Computed values

GaAlSb2 (P-4m2, tetragonal), substitutional Ru impurity at the Ga site (Ru(Ga)), chemically ordered alloy, elemental reservoirs (Δμ_i = 0 for all species) by r2SCAN+rVV10 with HSE06 band edges (remark: not checked against measurements) => defect formation energy E^f for a mid-gap Fermi level 2.39 eV, defect charge state q (E_F at midgap) 1 e
BiSbTe3 (P2/m, monoclinic), substitutional Mn impurity at the Sb site (Mn(Sb)), chemically ordered alloy, elemental reservoirs (Δμ_i = 0 for all species) by r2SCAN+rVV10 with HSE06 band edges (remark: an unsure finite-size correction; not checked against measurements) => defect formation energy E^f for a mid-gap Fermi level -0.82 eV, defect charge state q (E_F at midgap) -1 e
Zn4SeS3 (P-43m, cubic), Au in an interstitial position (Au(i)), chemically ordered alloy, elemental reservoirs (Δμ_i = 0 for all species) by HSE06 (remark: a lower state may be missing; not checked against measurements) => defect formation energy E^f for a mid-gap Fermi level 2.53 eV, defect charge state q (E_F at midgap) 1 e, formation energy E_f of the defect with charge +1 for a Fermi level at the top of the valence band 1.01 eV, formation energy E_f of the defect with charge -1 for a Fermi level at the top of the valence band 6.50 eV
InAl3As4 (P-43m), Cd on In's site, an ordered alloy, with the pure elements as reservoirs by HSE06 (remark: not checked against measurements) => defect formation energy E^f for a mid-gap Fermi level 0.55 eV, defect charge state q (E_F at midgap) -1 e, formation energy E_f of the defect with charge 0 for a Fermi level at the top of the valence band 1.34 eV, formation energy E_f of the defect with charge -1 for a Fermi level at the top of the valence band 1.63 eV
Al2SbAs (P-4m2, tetragonal), substitutional S impurity at the Sb site (S(Sb)), chemically ordered alloy, elemental reservoirs (Δμ_i = 0 for all species) by HSE06 (remark: not checked against measurements) => defect formation energy E^f for a mid-gap Fermi level -1.06 eV, defect charge state q (E_F at midgap) 1 e, formation energy E_f of the defect with charge +1 for a Fermi level at the top of the valence band -1.73 eV
paraguanajuatite (Bi2Se3), substitutional Li impurity at the Bi site (Li(Bi)), chemical potentials referenced to the elemental phases by HSE06 (remark: not checked against measurements) => defect formation energy E^f for a mid-gap Fermi level -0.75 eV, defect charge state q (E_F at midgap) -2 e, formation energy E_f of the defect with charge +2 for a Fermi level at the top of the valence band -0.23 eV, formation energy E_f of the defect with charge -2 for a Fermi level at the top of the valence band 0.09 eV
ZrSiO4 (I41/amd), interstitial Au, with the pure elements as reservoirs by HSE06 (remark: a lower state may be missing; not checked against measurements) => defect formation energy E^f for a mid-gap Fermi level 6.52 eV, defect charge state q (E_F at midgap) 1 e, formation energy E_f of the defect with charge +3 for a Fermi level at the top of the valence band 0.39 eV, formation energy E_f of the defect with charge +2 for a Fermi level at the top of the valence band 1.64 eV, formation energy E_f of the defect with charge +1 for a Fermi level at the top of the valence band 3.29 eV
InAlP2 (P-4m2, tetragonal), substitutional vanadium impurity at the Al site, chemical potentials referenced to the elemental phases by rev-vdW-DF2 with HSE06 band edges (remark: not checked against measurements) => defect formation energy E^f for a mid-gap Fermi level 1.55 eV, defect charge state q (E_F at midgap) 0.00 e
Zn2SnO4 (P4_122, tetragonal), substitutional As impurity at the O site (As(O)), Wyckoff site 8d, coordinated by 3 Zn and 1 Sn at an average distance of 2.04 Å, chemical potentials fixed at their pure-element values by rev-vdW-DF2 with HSE06 band edges (remark: an unsure finite-size correction; not checked against measurements) => defect formation energy E^f for a mid-gap Fermi level 4.47 eV, defect charge state q (E_F at midgap) 3 e
luzonite-type Ga3AlAs4, substitutional Co impurity at the Al site (Co(Al)), chemically ordered alloy, elemental reservoirs (Δμ_i = 0 for all species) by r2SCAN with HSE06 band edges (remark: not checked against measurements) => defect formation energy E^f for a mid-gap Fermi level 1.69 eV, defect charge state q (E_F at midgap) -1 e
monoclinic As2Se3 (P21/c), interstitial Ar, with the pure elements as reservoirs by r2SCAN+rVV10 with HSE06 band edges (remark: a lower state may be missing; not converged with the cell's size; not checked against measurements) => defect formation energy E^f for a mid-gap Fermi level 1.78 eV, defect charge state q (E_F at midgap) 0.00 e
1T-HfS2 (P-3m1), Na on Hf's site, with the pure elements as reservoirs by r2SCAN+rVV10 with HSE06 band edges (remark: not checked against measurements) => defect formation energy E^f for a mid-gap Fermi level 5.02 eV, defect charge state q (E_F at midgap) -3 e
Ta3N5 (Cmcm), vanadium (V, which isn't a vacancy) on Ta's site, on the 8f site with 6 N neighbours at a mean 2.09 Å, with the pure elements as reservoirs by rev-vdW-DF2 with HSE06 band edges (remark: not checked against measurements) => defect formation energy E^f for a mid-gap Fermi level 1.47 eV, defect charge state q (E_F at midgap) 0.00 e
tetragonal PbTiO3 (P4mm, tetragonal), substitutional Li impurity at the Ti site (Li(Ti)), chemical potentials referenced to the elemental phases by r2SCAN with HSE06 band edges (remark: not checked against measurements) => defect formation energy E^f for a mid-gap Fermi level 5.00 eV, defect charge state q (E_F at midgap) -3 e
zinc-blende ZnS (F-43m, cubic), O in an interstitial position (O(i)), chemical potentials referenced to the elemental phases by r2SCAN with HSE06 band edges (remark: a lower state may be missing; not checked against measurements) => defect formation energy E^f for a mid-gap Fermi level 0.31 eV, defect charge state q (E_F at midgap) 0.00 e
Y3Al5O12 garnet, substitutional Er impurity at the Al site (Er(Al)), Wyckoff site 16a, coordination number 6 with O ligands, mean distance 1.92 Å, each chemical potential equal to the energy per atom of the pure element by rev-vdW-DF2 with HSE06 band edges (remark: not converged with the cell's size; the guest's 4f shell is frozen; not checked against measurements) => defect formation energy E^f for a mid-gap Fermi level 0.09 eV, defect charge state q (E_F at midgap) 0.00 e